Q: What does rev-vdW-DF2 give for cyclo-C(CHCH2)CH(O)CHCHCHCH adsorbed on Ru(10-15) (remark: this method missed its lab check)?
A: The ΔE_f (vs. CH4(g), H2O(g), H2(g)) is 5.80 eV.